Computed values

* hexagonal VTaC2 [P-6, hexagonal], ε_biax = +1.2% in the (11-20) plane: PBE energy relative to the unstrained cell 3.153 meV/atom, mean in-plane stress, positive in tension 3.984 GPa
* monoclinic Nb4As3P [C2, monoclinic], ε_biax = -1.6% in the (010) plane: PET-MAD-S 1.6+D3(BJ) (machine-learned potential) energy relative to the unstrained cell 8.627 meV/atom, mean in-plane stress, positive in tension -5.163 GPa
* Cr3Si-type Nb3Sb, ε_biax = +0.8% in the (001) plane: PBEsol energy relative to the unstrained cell 2.223 meV/atom, mean in-plane stress, positive in tension 2.836 GPa
* trigonal Ge2SbAlSe5 [P3m1, trigonal], ε_biax = +0.8% in the (0001) plane: rev-vdW-DF2 energy relative to the unstrained cell 0.947 meV/atom, mean in-plane stress, positive in tension 0.841 GPa
* tetragonal AgLi3H8N4 [I-4, tetragonal], ε_biax = +1.5% in the (001) plane: MACE-MPA-0+D3(BJ) (machine-learned potential) energy relative to the unstrained cell 0.690 meV/atom, mean in-plane stress, positive in tension 0.834 GPa
* MgZnSi2N4 [P21], +1.6% uniaxial strain along [100], other dimensions held: PBEsol energy relative to the unstrained cell 2.718 meV/atom, uniaxial stress, positive in tension 5.355 GPa
* monoclinic Ag2BrI [C2/m, monoclinic], shear strain of +3.6% between the [010] and [100] directions: PBE energy relative to the unstrained cell 1.021 meV/atom, shear stress 0.330 GPa
* tetragonal Mn2FeNi [P4/mmm, tetragonal], (100) in-plane biaxial strain of +1.5%, no out-of-plane cell relaxation: PET-MAD-S 1.6 (machine-learned potential) energy relative to the unstrained cell 8.235 meV/atom, mean in-plane stress, positive in tension 8.326 GPa
* trigonal Mo2SSe2Te [P3m1, trigonal], ε_biax = +0.8% in the (0001) plane: PBE+D3(BJ) energy relative to the unstrained cell 1.587 meV/atom, mean in-plane stress, positive in tension 1.691 GPa
* rhombohedral InGaZnO4 [R3m, rhombohedral], ε_biax = -2% in the (0001) plane: MACE-MPA-0 (machine-learned potential) energy relative to the unstrained cell 7.772 meV/atom, mean in-plane stress, positive in tension -5.267 GPa
* tetragonal K2PdCl4 [P4/mmm, tetragonal], ε_biax = +3.6% in the (100) plane: PBEsol energy relative to the unstrained cell 6.073 meV/atom, mean in-plane stress, positive in tension 0.979 GPa
* orthorhombic MgZn3O4 [Pmm2, orthorhombic], (001) in-plane biaxial strain of +1.5%, no out-of-plane cell relaxation: PBE energy relative to the unstrained cell 4.255 meV/atom, mean in-plane stress, positive in tension 3.763 GPa
* zinc-blende GaN [F-43m, cubic], ε_biax = +0.75% in the (001) plane: Tersoff (force field) energy relative to the unstrained cell 1.019 meV/atom, mean in-plane stress, positive in tension 1.906 GPa
* tetragonal Fe2CoNi [P4/mmm, tetragonal], ε_biax = -1% in the (001) plane: PET-OMat-S (machine-learned potential) energy relative to the unstrained cell 1.316 meV/atom, mean in-plane stress, positive in tension -1.732 GPa
* orthorhombic Ce2HfO6 [Immm, orthorhombic], +1% [100] uniaxial strain: PET-OMat-S (machine-learned potential) energy relative to the unstrained cell 0.626 meV/atom, uniaxial stress, positive in tension 1.609 GPa
* cubic CuIn4GaS8 [F-43m, cubic], ε_biax = -2% in the (111) plane: PET-OMAD-S (machine-learned potential) energy relative to the unstrained cell 7.663 meV/atom, mean in-plane stress, positive in tension -3.095 GPa